compound, symmetry, system, functional, remark, result
Mo2W3Al, No. 8, -, HSE, -, density of states within about 0.4 eV of the Fermi level 0.392 states/eV per atom; shear modulus (Hill average) 135.6 GPa; Young's modulus (Hill average) 347.6 GPa; highest zone-centre vibration of the computed cell 333.0 cm⁻¹; Poisson's ratio (Hill average) 0.281; longitudinal speed of sound in a polycrystal 5.691 km/s
ordered LaAl2Sn0.5Si1.5, No. 38, -, HSE12s+SOC, -, calculated band gap 0.0 eV
TiRuRhZn, -, "(110) slab, thickness ≈ 8 Å, Ni substituted for the outermost Rh", GGA-PBEsol, -, mean distance to the nearest neighbour 2.470 Å; height between the outermost atoms 6.710 Å; distance from a replaced site to the nearest atom of the rest of the film 2.438 Å
SrZn, No. 62, -, PET-MAD-S 1.6 (machine-learned potential), -, volume 31 Å³ per atom
Ge, No. 96, "(100) slab, 11.9 Å thick hydrogen-passivated film", optB88-vdW, -, ionization energy 5.1 eV
BaSr2Zn, No. 123, -, GGA-PBEsol, -, formation energy -0.1 eV per atom
Pt4Ni3Ga, No. 139, "(100) slab, 9.6 Å slab", HSE, "doubtful: the cells may be in different spin or electronic states, so their differences needn't come from the stated change", work function 4.7 eV
TiAu8, No. 139, "Cu-on-Au substitution (next to 11 Au and 1 Ti), 1/24 substitution", r²SCAN, -, substitution energy 0.1 eV